First-principles data

When intergranular diffusion of Cl in fcc Cu along the (321)[1̄11] symmetric tilt CSL boundary (Σ7) is calculated with r2SCAN (remark: this method missed its lab check; may depend on the cell's width), the energy barrier for Cl interstitial or interstitialcy migration along [1̄11] is 0.94 eV and the energy barrier for Cl interstitial or interstitialcy migration along [14̄5] is 0.94 eV.